First-principles data

Formula  Space group  Case  Theory  Small-strain constrained modulus [GPa]
tetragonal tantalum trialuminide (TaAl3)  I4/mmm  D022 structure, in uniaxial strain normal to (110), lateral lattice held  DFT (r2SCAN)  336